Computed values

formula; symmetry; method; result
cubic Ag3FO4Se; P-43m; r2SCAN; "powder SHG coefficient 7.78 pm/V; maximum SHG coefficient d for parallel pump and harmonic polarizations 10.6 pm/V; optical index n 1.998; Miller coefficient 0.290 pm/V"
LaInO3; P63cm; r2SCAN; "powder SHG coefficient 0.46 pm/V; maximum SHG coefficient d for parallel pump and harmonic polarizations 0.49 pm/V; Miller coefficient 0.014 pm/V"
monoclinic N2O3Zr3; Cm; r2SCAN; "powder SHG coefficient 4.92 pm/V; maximum SHG coefficient d for parallel pump and harmonic polarizations 8.30 pm/V; Miller coefficient 0.058 pm/V"
monoclinic CaF12Nb2; C2; r2SCAN; "powder SHG coefficient 0.07 pm/V; maximum SHG coefficient d for parallel pump and harmonic polarizations 0.11 pm/V; Miller coefficient 0.035 pm/V"